Calculated properties

O vacancy near the interface of SiO₂ on strain-relaxed Si₀.₂₅Ge₀.₇₅(001), within a-SiO₂, 1.5 Å beyond interface 1, first shell of 2 Si
functional: HISS
remark: one site in one model; shallow levels aren't counted
stable charge state q for EF anywhere in the Si₀.₂₅Ge₀.₇₅ band gap: 0.00 e

GaN, Ge-vacancy pair (Ge_Ga–V_N), charge +1, spin 1/2, about C3v symmetry, nucleus: Ga with 4 N at 1.94 to 1.95 Å, 5.2 Å from the atom with the most spin
functional: HSE06
nuclear quadrupole coupling constant (NQCC) of gallium-69: -1.22 MHz
electric field gradient asymmetry parameter: 0.00
local spin population from Voronoi analysis: 0.005 electrons
Ns↑ − Ns↓ in the atom's PAW sphere: -0.001 electrons
p-projected spin magnetization within the atom's PAW sphere: -0.002 electrons

β-Si3N4(0001) with 6.0 F and 6.0 NH per nm², band of the N-H stretch of weakly hydrogen-bonded NH bonded to two Si (9 modes per cell), cell area 1.5 nm²
functional: PBEsol
remark: not checked against measurements
infrared band strength per cell for out-of-plane polarisation: 160 km/mol

wurtzite AlN (P63mc), O on N's site, net spin 0 μB at charge +1 and 1 μB at charge 0
functional: HISS
remark: one charge is never the lowest (negative U); such values missed their lab check
vertical electron photoionization energy of the defect in charge state 0: 2.45 eV
vertical optical emission energy, defect to valence band, charge 0 before capture: 4.17 eV

MgO, Na-Ti pair (Na_Mg–Ti_Mg), charge 0, spin 1/2, about Cs symmetry, nucleus: Mg with 6 O at 2.08 to 2.13 Å, 2.98 Å from the atom with the most spin, mean of 2 alike
functional: r2SCAN on HSE06 geometries
remark: the isotropic part lacks core polarization
isotropic part of the ²⁵Mg hyperfine tensor: -0.52 MHz
b(²⁵Mg) = (A∥ − a)/2: -0.15 MHz

Cu substituting for Ta at the (10-12) twin boundary in WC-type TaN, substituting for Ta on the boundary plane, one solute atom per 0.69 nm²
functional: r2SCAN
remark: not checked against measurements
impurity segregation energy with respect to a substitutional lattice site in bulk TaN (negative if bound): -0.98 eV

formerly bare NbN(100) after exchanging 10.3 N per nm² for F at 3 F per N, reaction N(surface) + 3/2 F2(g) → 3 F(surface) + 1/2 N2(g), 0.78 nm² surface cell
functional: rev-vdW-DF2//r2SCAN+rVV10
remark: not checked against measurements; a rebuilt layer, which a real surface needn't reach; the slab may be too thin
average reaction energy from zero to this coverage: -9.41 eV

4H-CSi (P6₃mc, No. 186), B-Cl pair (B_C–Cl_C), 4H polytype, charge -1, spin 1/2, on the hexagonal site of C and the quasi-cubic site of C, about C1 symmetry, nucleus: Si with 4 C at 1.89 to 1.90 Å and 1 Si at 2.64 Å, 2.64 Å from the atom with the most spin
functional: r2SCAN on HSE06 geometries
remark: the isotropic part lacks core polarization
isotropic part of the ²⁹Si hyperfine tensor: -10.6 MHz
anisotropic HF interaction constant b for ²⁹Si (defined by A∥ = a + 2b): -1.25 MHz

amorphous In-Ga-Zn oxide (In:Ga:Zn = 1:3:2), O atom (bonded to 2 Ga and 2 Zn; 2.64 Å from the defect) at interstitial H (charge -1; as H on metal; nearest metals Zn at 1.6 Å, Ga at 1.9 Å, Ga at 2.7 Å, Zn at 2.7 Å and Zn at 3.6 Å)
functional: r2SCAN
remark: not checked against measurements; a learned potential made the glass; usually not the lowest form at this charge; without the cell's charged background, about 0.2 eV higher per unit of positive charge; with the core hole its sign may differ
initial-state O 1s core-level binding energy shift relative to the O average in the defect-free film: 0.39 eV
initial-state contribution to the O 1s binding energy shift, referenced to the same atom with no defect present: -0.59 eV

α-cristobalite SiO₂(101) surface with 4.9 single silanol groups per nm², band of the O-H stretch of OH bonded to Hf and Si (one mode per cell) at the reacting site before the step Hf-O-H* + AlMe3 → Hf-O-AlMe2* + CH4 (earlier: HfCl4 binds at O-H and loses Cl as HCl, then H2O replaces the grafted group's Cl with OH, releasing HCl (three times)), cell area 1.6 nm²
functional: r2SCAN+rVV10
remark: such values missed their lab check in r2SCAN+rVV10
ω_harm: 3693 cm-1
anharmonic wavenumber estimated from a Morse potential: 3501 cm-1
ν̃_harm with H replaced by ²H: 2688 cm-1

α-Al₂O₃, La-Y pair (La_Al–Y_Al), +1 charge state, S = 1/2, symmetry close to C1
functional: PBEsol on HSE06 geometries
total net spin on aluminum atoms: 0.00 electrons
total net spin on lanthanum atoms: 0.04 electrons
total net spin on oxygen atoms: 0.96 electrons
total net spin on yttrium atoms: 0.00 electrons

aqueous-phase Ga–O bond scission via O-attack of NH₂OH on the Ga₂O₃ model cluster Ga(OH)₂(H₂O)-OGa(OH)₂(H₂O), with 3 extra explicit water molecules and 1 M etchant, route where the new group first attaches to the metal
functional: B3LYP-D4/C-PCM
remark: this method missed its lab check; the metal has fewer neighbors than in many solids, so may react far more easily than its film; the metal may hold too few waters; ωB97M-V's barriers on metals are below measured ones; forms with a further bridge, which can be much lower, were left out
free energy difference at 25 °C between the two points that fix the ωB97M-V barrier (upper minus lower): 29.4 kJ/mol

In-Ga-Zn oxide (amorphous, 2:1:1 metal atomic ratio), In atom (bonded to 5 O; 2.69 Å from the defect) at interstitial H (charge -1; as a hydroxyl; nearest metals Zn at 2.6 Å, In at 2.7 Å, In at 3.0 Å, In at 3.1 Å and In at 3.1 Å)
functional: LAK on r2SCAN geometries
remark: such values missed their lab check, which had only other elements; a learned potential made the glass; metals trap two of the electrons, and in HSE06 such forms are almost never as stable as charge +1; includes a lasting rearrangement of the glass; the sign means little, as η is near 1
¹¹⁵In quadrupolar coupling constant C_Q: -205 MHz

gaseous RuF(OH), name: fluoro(hydroxo)ruthenium
functional: binary-encounter-Bethe (BEB) theory on G0W0 levels//ωB97X-D3(BJ)
remark: not checked against measurements
total electron-impact ionization cross section at 70 eV: 8.82 Å²
total electron-impact ionization cross section at 100 eV: 8.98 Å²
total electron-impact ionization cross section at 200 eV: 7.72 Å²
total electron-impact ionization cross section at 500 eV: 4.86 Å²
total electron-impact ionization cross section at 1000 eV: 3.03 Å²

amorphous In-Zn oxide (In:Zn = 2:1), H atom (of a hydroxyl; nearest O at 0.992 and 1.73 Å; its O has In at 2.13 Å (which has 6 O), In at 2.16 Å (6 O)) at interstitial H (charge +1; as a hydroxyl; nearest metals In at 2.6 Å, In at 2.7 Å, In at 3.0 Å, In at 3.1 Å and In at 3.1 Å)
functional: r2SCAN
remark: such values missed their lab check, which had only other elements; a learned potential made the glass; includes a lasting rearrangement of the glass
C_Q(²H): 0.214 MHz
quadrupolar asymmetry parameter ηQ: 0.06

Al-doped cubic ZnS (F-43m) with 3.12% of the Zn sites substituted (8.0×10²⁰ cm⁻³), periodic charge-neutral doping, pristine r2SCAN lattice constants, SOC not included
functional: TASK on r2SCAN geometries
remark: the same calculation in HSE06 missed its lab check
calculated Δ(EC − EV) of the pristine host with the same density n of jellium-compensated electrons: -0.052 eV

atomic O on the TiN(100) surface, weakest-bound of 4 O_ads per cell (5.6 nm⁻²), lowest-energy site, the rest coadsorbed
functional: rev-vdW-DF2
remark: metastable, as a structure with a displaced host atom lies lower
maximum host displacement Δr_max due to all O atoms in the cell: 0.68 angstrom
substrate deformation energy per supercell caused by all its O atoms: 6.99 eV

amorphous In-Ga oxide (In:Ga = 1:2), O atom (neighbours Ga at 1.84 Å (which has 4 O), Ga at 1.90 Å (4 O), In at 2.11 Å (5 O); 2.45 Å from the defect) at an O vacancy (charge +2; the missing O was bonded to 2 In and 2 Ga; nearest metals Ga at 2.3 Å, In at 2.4 Å, Ga at 2.4 Å, In at 2.4 Å and Ga at 3.3 Å), 1 eV broadening, energy scale calibrated to ZnO's measured peak
functional: r2SCAN with half a core hole
remark: such values missed their lab check; a learned potential made the glass
O K-edge onset energy (σ = 0.25 Mb): 532.16 eV
center of mass of the O K-edge XAS spectrum between 528 and 548 eV: 538.91 eV
O K-edge NEXAFS peak position (1st of 3): 533.7 eV
position of the 2nd of 3 oxygen K-edge absorption peaks: 536.9 eV
photon energy at the 3rd of 3 O K-edge absorption maxima: 539.7 eV

zinc-blende Si₀.₅Ge₀.₅, Cr on the Si site (Cr_Si), an ordered alloy, charge 0, spin 1, about Td symmetry, nucleus: Si with 4 Ge at 2.40 Å, 7.86 Å from the atom with the most spin, mean of 12 alike
functional: PBEsol on HSE06 geometries
remark: may be spin-contaminated
local spin population from Voronoi analysis: -0.007 electrons

wurtzite Zn0.67Mg0.33O with uncompensated vacancies on 4.17% of the O sites, stress-free, one quasi-random Zn32Mg16O46 cell, lowest unconstrained path found for polarization reversal in 48 formula units
functional: r2SCAN+rVV10
remark: not checked against measurements; the saddle is unconfirmed
switching barrier Eb: 55.2 meV per formula unit

scission of surface-bound CH₃OH into surface-bound CH₃ and OH on Mo(110) predosed with Cl to 5.3 atoms/nm², surface cell area 1.12 nm²
functional: harmonic transition-state theory on optB88-vdW//rev-vdW-DF2
remark: the same calculation in rev-vdW-DF2 missed its lab check on clean surfaces' barriers; the layer rearranges into a higher form than its reference, and a lower one may exist; a structure isn't fully relaxed; a lower path, on which other bonds change too, may exist
log₁₀(k_−1/s⁻¹), reverse step, per site with θ = 1 for each reacting adsorbate, T = 300 °C: -6.7

[WO₂(C₄H₃O₅)(OH)]²⁻ dissolved in water, distorted octahedral, singlet, ligand bound by 1 alcohol O and 2 carboxyl O; ligand, in any protonation state: L-malate
functional: ωB97M-V/SMD//B3LYP-D4 with no outer waters
Wiberg bond order from W to the ligand's alcohol O: 0.71
Wiberg bond index (WBI) for W–O(carboxyl): 0.28
minimum Wiberg index of the W=O bonds: 1.56
W–O(oxo) Wiberg bond order (max.): 1.59
WBO(W–OH): 0.76

In-Ga-Zn oxide (amorphous, 1:1:4 metal atomic ratio), Zn atom (bonded to 4 O; 3.77 Å from the defect) at an O vacancy with one H 3.6 Å away (charge -1; as H on metal; the missing O was bonded to 2 In and 2 Zn; the metals nearest to the vacant site are In at 1.8 Å, In at 2.1 Å, Zn at 2.3 Å, Zn at 2.4 Å and In at 3.5 Å)
functional: HSE06 on r2SCAN geometries
remark: such values missed their lab check; a learned potential made the glass; it may ionize in a larger cell; metals trap two of the electrons, and in HSE06 such forms are almost never as stable as charge +1
C_Q(⁶⁷Zn): -27.9 MHz

elementary step cyclo[C(CH₃)(SiCl₃)CHCHCHCH]* → (MeCp)* + SiCl₃* on Si-terminated (210) HfSi in the b < c < a axis convention
functional: harmonic transition-state theory on RPBE//rev-vdW-DF2
remark: the reactant is unbound in this method, so this means little
log10 of the forward rate constant in s⁻¹ at 200 °C: 1.7
log10 of the forward rate constant in s⁻¹ at 300 °C: 3.8
log10 of the forward rate constant in s⁻¹ at 400 °C: 5.3

otherwise H-covered Si(110), band of the Si-H stretch of SiH bonded to three Si (mixed with the As-H stretch of AsH2 bonded to Si; 3 modes per cell) at the reacting site after the step AsH3(g) → AsH2* + H* (at two bonded surface atoms (bare Si and bare Si)), 1.3 nm² cell
functional: r2SCAN+rVV10
remark: not checked against measurements; the product may have lower forms
infrared band strength per cell for out-of-plane polarisation: 20 km/mol

hydroxylated anatase TiO₂(001) surface (4.7 terminal OH/nm²), N atom (in C11H24N3Zr; bonded to 2 C and Zr; N-C 1.44 to 1.45 Å, N-Zr 2.02 Å) of reacted ZrCp(NMe2)3 (turned into C11H24N3Zr (with H from the slab, on O)), coverage = 0.78/nm2
functional: r2SCAN+rVV10
remark: the real surface's full reconstruction is left out; other products may be lower
height z (z = 0 at the top heavy atom of the adsorbate-free surface): 2.5 angstrom

In-Ga-Zn oxide (amorphous, 3:1:1 metal atomic ratio), Zn atom (bonded to 4 O; to 3 O without the defect; 3.31 Å from the defect) at an O vacancy (charge +2; the missing O was bonded to 3 In; nearest metals In at 2.4 Å, In at 2.5 Å, In at 3.0 Å, Zn at 3.1 Å and In at 3.2 Å)
functional: r2SCAN
remark: not checked against measurements; a learned potential made the glass; without the cell's charged background, about 0.2 eV higher per unit of positive charge; with the core hole its sign may differ
initial-state Zn 1s core-level binding energy shift relative to the Zn average in the defect-free film: 0.04 eV
initial-state contribution to the Zn 1s binding energy shift, referenced to the same atom with no defect present: -0.15 eV

AlCTi₂ (P6₃/mmc, No. 194), Cl in an interstitial position (Clᵢ), most stable position, Cl coordination: 2 Ti + 3 Al
functional: r2SCAN
closest Cl-Ti contact: 2.29 angstrom
closest Cl-Al contact: 2.39 angstrom
distance between the Cl atom and the closest Al site of the perfect lattice: 1.76 angstrom

Si2H6 adsorbed on Si-terminated NiSi2(111) precovered with 15.6 Ni per nm², 1.15 nm² cell
functional: r2SCAN+rVV10//rev-vdW-DF2
remark: the same calculation in rev-vdW-DF2 missed its lab check on clean surfaces; the surface itself rearranges; an adsorbate has partly split
E_ads (negative if bound): -3.39 eV

Mo₃Si(110) surface reaction MoOCl* → MoO* + Cl* (Si-terminated slab, 14.8 at./nm² of preadsorbed Si), surface cell area 1.35 nm²
functional: rev-vdW-DF2
remark: the layer has a lower arrangement that the search missed; the surface itself rearranges
breaking Mo-Cl bond distance at the TS: 3.21 angstrom
ν‡ (magnitude of the imaginary frequency, fixed slab): 35 cm-1
net charge on the adsorbate at the saddle point (Bader partitioning): -1.57 e
E_ZPE(TS) − E_ZPE(IS): 0.00 eV

amorphous Ga-Zn oxide (Ga:Zn = 1:2), O atom (bonded to 2 Ga and 2 Zn; 3.73 Å from the defect) at an O vacancy (charge +2; the missing O was bonded to 4 Zn; nearest metals Zn at 2.2 Å, Zn at 2.6 Å, Zn at 2.8 Å, Ga at 3.1 Å and Zn at 3.3 Å)
functional: r2SCAN
remark: such values missed their lab check; a learned potential made the glass; includes a lasting rearrangement of the glass
C_Q(¹⁷O): 2.16 MHz
quadrupolar asymmetry parameter ηQ: 0.70

amorphous In-Ga oxide (In:Ga = 1:5), O atom (bonded to 3 Ga; 2.95 Å from the defect) at an O vacancy (charge +2; the missing O was bonded to 1 In and 2 Ga; nearest metals Ga at 2.4 Å, Ga at 2.6 Å, In at 2.6 Å, In at 3.0 Å and Ga at 3.1 Å)
functional: HSE06 on r2SCAN geometries
remark: such values missed their lab check; a learned potential made the glass; includes a lasting rearrangement of the glass
C_Q(¹⁷O): 6.28 MHz